DFT results

At the r2SCAN ΔSCF on r2SCAN+rVV10 geometries level, a surface Co atom (bonded to H and 9 Co; level with the adsorbate-free surface's top heavy atom; one of 2 alike) beside reacted SiHMe3 (split into C3H9Si (on Co) and H (on Co)) on bare Co(0001) (coverage 1.19 per nm²) (remark: its lab check passed, but had no case like this; other products may be lower; about the mean of a spin-split line) shows a Co 2p3/2 core-level shift with respect to the substrate line of -0.08 eV, a Co 2p3/2 BE shift from the substrate line (initial-state part only) of -0.09 eV and a final-state component of the Co 2p3/2 CLS (referenced to the substrate line) of 0.01 eV.

At the r2SCAN on HSE06 geometries level, Cl on a lattice site in diamond (carbon) (charge +2, spin 1/2, about C3v symmetry, nucleus: C with 4 C at 1.52 to 1.55 Å, 2.28 Å from the atom with the most spin, mean of 3 alike) (remark: in a test radical the isotropic part was over 25% off the all-electron value) shows a ¹³C isotropic hyperfine parameter a_iso of 30.9 MHz and a ¹³C anisotropic hyperfine parameter b (A∥ = a + 2b) of 3.15 MHz.

According to PBEsol on r2SCAN geometries, an extra Ru atom in amorphous Ga2O3 (mean over cells' lowest sites) (remark: not checked against measurements; a learned potential made the glass; charge or spin leaves the guest in some cells; an electronic state is unsure) has a (3+/2+) defect level above the top of the valence band of 1.37 eV.

At the optB86b-vdW on r2SCAN geometries level, Ta interstitial migration in dimolybdenum nitride [I4_1/amd] (remark: not checked against measurements; the host's order may not be its lowest; the perfect host can distort, which makes this less sure; the whole cell distorts, so it may depend on the cell's size; a lower, rearranged form of the interstitial may be missing) shows an energy of the true interstitial relative to the lowest-energy configuration, in which it occupies a host site of 0.52 eV.

According to GGA-PBEsol, F replacing As in zinc-blende aluminium arsenide (charge-neutral defect, F relaxed from the lattice site to an interstitial-like position next to a vacancy) has a fluorine–aluminum separation (2 closest Al atoms neighbouring F or its initial position) of 1.88 Å, a spring constant for stretching between fluorine and each of the 2 closest aluminum atoms adjacent to it or to its initial position of 3.4 eV/Å², a F–Al distance (3rd to 4th nearest Al among the neighbors of F and of its initial site) of 3.16 Å and a F–Al stretching force constant for the 3rd to 4th nearest Al among the neighbors of F and of its initial site of 0.2 eV/Å².

According to r2SCAN-D4//ωB97X-D3(BJ), the gas-phase EI fragmentation pathway CoCl2(C2H4) + e⁻ → [CoCl2]⁺ + C2H4 + 2e⁻ (remark: not checked against measurements) has a thermochemical onset at 0 K of 10.62 eV.

At the optB88-vdW on rev-vdW-DF2 geometries level, an ordered monolayer of the alcohol C4H10O (R-OH → RO* + H*, R = butyl, H* on a surface anion) on clean alpha-Al2O3 (0001) (remark: this kind of calculation missed its lab check; at one density or more, protons moved, so the layer isn't quite the equation's product; at one density or more, a surface atom has sunk, which raises the work function, and another form may be as low) shows a most stable coverage by energy per molecule (among 2.56, 3.41 and 5.11) of 2.56 molecules/nm².

At the r2SCAN+rVV10 level, monoclinic (P21/c) ZrO2 with Si on 18.8% of the cation sites (stress-free, one quasi-random Zr26Si6O64 cell) (remark: the monoclinic phase is strongly distorted; a more distorted form of the stress-free monoclinic phase is lower) shows a Born effective charge Z* of Si (average) of 4.16 e, a Born effective charge Z* of Zr (average) of 5.23 e and a Born effective charge Z* of O (average) of -2.52 e.

According to transition-state theory on ωB97M-V//r2SCAN+rVV10, tetrakis(dimethylamido)zirconium adsorbed on a full inhibitor layer of (dimethylamino)trimethylsilane (bound by SiMe3(NMe2) + H* → SiC3H9* + C2H7N; 2.8 per nm²), less one molecule per cell, on a-SiO2 with a surface OH coverage of 4.1 per nm² (in-plane cell area 1.45 nm²) (remark: not checked against measurements; one patch of a glass that a learned potential made; the slab has a lower form; with estimated vibrations) has a molecular desorption activation energy from the local Arrhenius slope at 250 °C of 0.73 eV, a log10 k_des (k_des in s⁻¹) for desorption of the intact molecule at 150 °C of 10.2, a log10 k_des (k_des in s⁻¹) for desorption of the intact molecule at 250 °C of 11.9 and a log10 k_des (k_des in s⁻¹) for desorption of the intact molecule at 350 °C of 13.0.

At the HSE06 on r2SCAN geometries level, boron monoarsenide [F-43m] (under [110] uniaxial tensile stress) (remark: on a coarse k-mesh that may miss the band edges) shows a bandgap at the r2SCAN peak stress of 0.00 eV.

At the RPBE//r2SCAN+rVV10 level, the removal of one surface atom as Ru(g) on Cl-adsorbed RuAl(110) (θ = 16.0 Cl/nm², initially adsorbate-free surface) (1.00 nm² slab cell) (remark: not checked against measurements; a rebuilt layer, which a real surface needn't reach; an upper bound; r2SCAN+rVV10's magnetism here may be an artefact) shows an energy cost of removal at the easiest site found, with any ligands abstracted from the surface of 5.83 eV.

At the PBEsol ΔSCF on HSE06 geometries level, an N atom (bonded to 2 Si at 1.73 to 1.78 Å and 1 Ga at 2.01 Å; 2.7 Å from the defect's centre; 1.4 Å into the amorphous Si3N4 from the interface at the metal face (0001) of Al0.25Ga0.75N) at interstitial H (charge -1; 0.9 Å into the amorphous Si3N4 from the interface at the metal face (0001) of Al0.25Ga0.75N) in a stack of Si3N4/Al0.25Ga0.75N (polar faces) (remark: atoms' shifts narrowly missed their lab check; one small model of the interface; a bond of the stack has broken) shows a defect-induced shift in the N 1s binding energy of the same atom of -1.70 eV, a contribution of initial-state effects to the nitrogen 1s XPS shift compared with the same atom without the defect of -1.44 eV and a final-state relaxation contribution to the N 1s BE shift vs. the same atom with no defect of -0.26 eV.

At the optB88-vdW//rev-vdW-DF2 level, SiHI(ads) → SiI(ads) + H(ads) on Si-terminated PtSi(011) (axes b < a < c) (remark: not checked against measurements) shows a reaction energy relative to isolated adsorbed species, without coadsorbate interactions of -0.45 eV.

According to transition-state theory on r2SCAN+rVV10, the reaction MoCl5 → MoCl4* + Cl* at a full inhibitor layer of pyrrole (bound by pyrrole → C4H4N* + ½ H2; 4.6 per nm²) on bare Mo(110) slab (surface cell area 1.54 nm², p = 10 Pa) (remark: not checked against measurements; each molecule is taken to wait as the bound ion; from a constrained structure, not a true saddle; the adsorbed precursor is ionized, so this holds only at about one per cell; the inhibitors move aside, over an unknown barrier; the top may be a constrained point on the way into the layer; with estimated vibrations) has an Arrhenius Ea of the reaction from the adsorbed state at 400 °C of 1.48 eV, a log10(A / s⁻¹) for the reaction from the adsorbed state at 400 °C of 12.4, a log10 of the forward rate constant from the adsorbed state (s⁻¹) at 400 °C of 1.3 and a log10 of the forward turnover frequency in s⁻¹ at 400 °C, neglecting the reverse reaction of 1.3.

At the HSE06 on r2SCAN geometries level, a Ga atom (bonded to 4 O; 3.39 Å from the defect) at interstitial H (charge -1; as H on metal; nearest metals Zn at 1.8 Å, In at 2.0 Å, Zn at 2.1 Å, Ga at 3.1 Å and Ga at 3.4 Å) in a-InGaZnO4 model prepared by cooling at 3 K/ps (remark: such values missed their lab check; a learned potential made the glass; usually not the lowest form at this charge; includes a lasting rearrangement of the glass) shows a C_Q (e²qQ/h) of ⁷¹Ga of -16.8 MHz.

At the ωB97M-V//ωB97X-D3(BJ) level, the MnI + CO⁺ product channel in the gas-phase dissociation of MnI(CO)⁺ (remark: not checked against measurements; unsure, as CCSD(T) disagrees) shows an energy of dissociation at 0 K of 7.80 eV.

At the r2SCAN+rVV10 level, tetragonal (P42/nmc) Hf0.5Zr0.5O2 (clamped to the polar phase's (001) plane at -1% biaxial strain, in its own lowest orientation, one quasi-random Hf16Zr16O64 cell) (remark: this method missed its lab check) shows an average low-frequency dielectric constant at constant strain of 50.9, an out-of-plane static permittivity at fixed strain, fourfold axis in plane of 72.1, a smallest eigenvalue of the static εr tensor at zero strain change of 17.5, a middle principal static relative permittivity at fixed strain of 63.0 and a maximum principal value of the clamped static dielectric tensor (constant strain) of 72.2.

According to PBE0-D3(BJ), the gas-phase reaction SeH(OtBu) → SeH(OH) + Me2C=CH2 (remark: not checked against measurements) has an enthalpy of reaction at 298 K of 75.3 kJ/mol and a reaction entropy at 298 K and 1 bar of 176 J/(mol K).

According to RPBE//rev-vdW-DF2, the reaction Ni(iPr-amd)* → Ni* + iPr-amd* on Si-terminated NiSi2(111) (iPr-amd: N,N'-diisopropylacetamidinate) (remark: the surface itself rearranges; the barrier may be too low, as DFT didn't follow the whole path) has a forward activation barrier from the adsorbed reactant of 1.41 eV.

At the B2GP-PLYP-D3(BJ)//ωB97X-D3(BJ) level, the ionizing collision of an electron with a free CF3Cl molecule producing CF2Cl + F⁺ + 2e (remark: this method's mean absolute error is over its lab check's limit) shows a thermochemical onset at 0 K of 22.49 eV.

According to ωB97M-V/SMD//B3LYP-D4, InF2(H2O)–OIn(OH)2(H2O) in an aqueous environment (before any attack on the bond shown by the dash, its lowest tautomer has a proton moved) has a Wiberg bond order between the central In and the leaving O of 0.42, a central In atomic charge (IAO) of 1.76 e, an IAO charge on the leaving O of -0.90 e, an energy of the highest occupied molecular orbital of -10.895 eV and a LUMO energy (may be a diffuse state) of -0.275 eV.

According to transition-state theory on r2SCAN+rVV10, the reaction HfCp(NMe2)3 → C11H22HfN3* + H* (by C-H scission; HfCp(NMe2)3 = (cyclopentadienyl)tris(dimethylamido)hafnium) at a full inhibitor layer of butanal (bound by butanal → C4H7O* + ½ H2; 3.8 per nm²), less one molecule per cell, on bare Ru(0001) slab (surface cell area 1.57 nm², p = 10 Pa) (remark: not checked against measurements; with estimated vibrations) has an Arrhenius Ea of the reaction from the adsorbed state at 250 °C of 0.22 eV, a log10(A / s⁻¹) for the reaction from the adsorbed state at 250 °C of 8.4, a log10 of the forward rate constant from the adsorbed state (s⁻¹) at 250 °C of 6.2, a log10 of the reverse rate constant in s⁻¹ at 250 °C of 7.3 and a log10 of the fraction of impinging molecules that react at 250 °C of -4.7.

According to r2SCAN+rVV10, an adsorbed W monomer at a type-B step (triangular microfacet) on Pt(111) (remark: this method missed its lab check on barriers; the adatom is metastable, as it's lower once it enters or rearranges the surface; the slab's magnetism may be an artefact) has an energy barrier for adatom hops across the upper terrace of 0.342 eV, an Ed for hopping along the lower side of the step edge of 0.627 eV, an interlayer hopping barrier Ea, upper step edge → lower terrace of 1.171 eV, a saddle-point energy for hopping down the step relative to the terrace-diffusion saddle point of 0.892 eV, an Ea for step descent by exchange (initial state at the upper step edge) of 0.173 eV and an additional step-edge barrier for exchange descent, taken as descent saddle energy minus terrace saddle energy of -0.106 eV.

At the rev-vdW-DF2//r2SCAN+rVV10 level, the etch step (*Si)2SiCl2 → the surface without it + SiCl2(g) (SiCl2 leaving; once the site has reacted with 1 Cl2) on Si0.5Ge0.5(100)-(2×1), with one Cl on each dimer atom (at the Si that starts bonded to Cl at 2.04, Cl at 2.06, Si at 2.33 and Si at 2.33 Å, whose 2.33 Å bond breaks, 1.22 nm² cell) (remark: r2SCAN+rVV10 missed its lab check on desorption; includes the strain of a crowded layer; one random arrangement of the alloy) shows a ΔEr (final state: separated products) of 1.64 eV.

At the ωB97M-V/SMD//B3LYP-D4 with no outer waters level, [Al(C6H5O)(H2O)5]²⁺ dissolved in water (octahedral, singlet, ligand bound by 1 phenolic O; ligand, in any protonation state: phenolate) shows a Wiberg bond order from Al to the ligand's phenolic O of 0.54, a min. Al–O(aqua) Wiberg bond order (WBO) of 0.34 and a largest Wiberg index between aluminum and any aqua ligand of 0.36.

At the transition-state theory on rev-vdW-DF2//r2SCAN+rVV10 level, the reaction [C6H6N]* + HfCl4 → Cl* + [C6H6N]HfCl3 at a full inhibitor layer of aniline (bound by aniline + OH* → C6H6N* + H2O; 4.2 per nm²), less one molecule per cell, on Cu2O(100) with 5.6 bridging OH per nm² (a model of copper's native oxide) (1.43 nm² cell, gas at 10 Pa) (remark: not checked against measurements; a surface atom is drawn up, over an unknown barrier; from a constrained structure, not a true saddle; the products lie above the transition state; with estimated vibrations) shows a log10 of the forward rate constant from the adsorbed state (s⁻¹) at 250 °C of 3.0.

According to r2SCAN + Kubo-Greenwood on PBEsol geometries, randomly placed Pt atoms on Ni sites in NiSi [Pnma] (6.2 per 100 lattice sites, or 12% of the Ni sites, atoms at rest, averaged over directions) (remark: not checked against measurements) has a ρ_res of 12.5 μΩ·cm and a ratio of residual resistivity ρ0 to defect content of 2.0 μΩ cm per % of sites.

At the PBEsol at r2SCAN's lattice level, a defect pair of F replacing O and an O-site vacancy in zircon-type hafnium(IV) silicate (Cs geometry, charge q = -2) shows a defect bond length d_F-Hf (shortest) of 2.082 Å.

According to LC-ωPBE-D3(BJ)/SMD//B3LYP-D4 with no outer waters and a literature proton hydration energy, the aqueous half-reaction [CuO(H2O)4]⁺ + e⁻ ⇌ [Cu(OH)2(H2O)3] (remark: the same calculation in ωB97M-V/SMD missed its lab check; the method's mean absolute error on like measurements is 0.44 V) has an E°_red (vs. SHE) of 1.77 V.

At the r²SCAN level, As on Zr's site in monoclinic ZrO2 [P21/c] (charge +1, atom: O with 1 As at 1.87 Å and 2 Zr at 2.11 Å, 1.9 Å from the defect) shows a QTAIM atomic charge of O in the ground state of -1.25 e and an O Bader charge variation ΔQ with respect to the perfect lattice of 0.05 e.

At the r2SCAN with HSE06 band edges level, Na on B's site in zinc-blende BP [F-43m] (remark: not converged with the cell's size) shows a (+/0) defect level above the top of the valence band of 0.68 eV, a (+/0) defect level below the bottom of the conduction band of 1.29 eV, a (0/−) defect level above the top of the valence band of 1.44 eV and a (0/−) defect level below the bottom of the conduction band of 0.52 eV.

According to ωB97X-D3(BJ), the metathesis reaction ZrF4(g) + SiH3N(CH3)2(g) → Zr(N(CH3)2)F3(g) + SiH3F(g) has an entropy of reaction at 298 K and 1 bar of 6.6 J/(mol K) and a ΔZPE of reaction of -1.3 kJ/mol.